With PBE, we obtain for Zn3InScO6 (R3m) a crystal density of 5.280 g/cm^3, an average distance from each atom to its closest neighbor of 2.019 Å, a length of lattice vector a of 3.397 Å, a lattice parameter c of 42.67 Å and an average distance from the Sc site to its 5 nearest neighbors of 2.036 Å.

With PBE+rVV10L, we obtain for rhombohedral antimony (remark: doubtful) a near-Fermi-level density of states (DOS, window half-width ≈ 0.4 eV) of 0.155 states/eV per atom.

With PBEsol, we obtain for TaNbW2 (F-43m) (at 3 GPa) a length of lattice vector a of 6.387 Å, a crystal density of 16.36 g/cm^3, an average distance from each atom to its closest neighbor of 2.765 Å, a minimum distance from Nb to its nearest neighbors of 2.765 Å, a d_max from Nb to its first coordination shell of 2.765 Å and a dilatation ΔV/V of -1.124 %.

Calculations on RbKAu6S4 (Cm) with PBE yield a ΔHf of -0.33 eV per atom.

With PBE, we obtain for Li8GeO6 (R-3) (-0.8% isotropic strain within the (0001) plane) a hole conductivity effective mass (directional harmonic mean) of 2.319 m₀.

Calculations on gadolinium tantalate (GdTaO4) (P2/c) with CHGNet 0.3.0 (machine-learned potential) (remark: without LO-TO splitting) yield a top zone-centre optical mode of 772 cm⁻¹.

With WC, we obtain for platinum monogermanide (PtGe) (P2_13) a near-Fermi-level density of states (DOS, window half-width ≈ 0.2 eV) of 0.310 states/eV per atom.

With PBEsol, we obtain for SiGe (P3m1) (+1% biaxial strain in the (10-10) plane) a strain-induced change in total energy of 2.364 meV/atom and an average in-plane stress (tensile positive) of 1.747 GPa.

With PBEsol, we obtain for FeMg3S8 (R-3) (-4.5% biaxial strain in the (11-20) plane) (remark: doubtful: the gap is so narrow that the bands may be crossed or inverted) a computed minimum vertical band gap of 0.674 eV.

Calculations on Hf2ZrS6 (R-3) (+2% isotropic strain within the (0001) plane) with GW (G0W0 from PBE) yield a computed bandgap energy of 1.72 eV.

Calculations on WNiAl3 (I4mm) (at 2.5 GPa) with PBE yield a cell volume per atom of 14.0 Å3/atom.

Calculations on YScInN3 (Imm2) with MACE-MPA-0+D3(BJ) (machine-learned potential) yield a cell volume per atom of 12.8 Å3/atom.